Simulation summary

r2SCAN+rVV10 predicts that t-phase HfO2 (P42/nmc) with 6.25% Al (cation-site basis) and 1.56% compensating O vacancies (O-site basis) (lattice-matched to the polar phase's (001) plane under +1% biaxial strain, own minimum-energy orientation, cation disorder from a single Hf30Al2O63 SQS) (remark: the tetragonal cell is distorted, and is tetragonal only on average) has a crystal density of 9.957 g/cc and an effective polar phonon frequency of 249 1/cm.
r2SCAN+rVV10 gives O-deficient, Sc-doped monoclinic Hf0.5Zr0.5O2 (P21/c), 6.25% of cation sites holding Sc and 1.56% of O sites empty for charge neutrality (lattice-matched to the polar phase's (111) plane under +3% biaxial strain, own minimum-energy orientation, cation disorder from a single Hf15Zr15Sc2O63 SQS) a crystal density of 7.854 g/cc and an effective polar phonon frequency of 336 1/cm.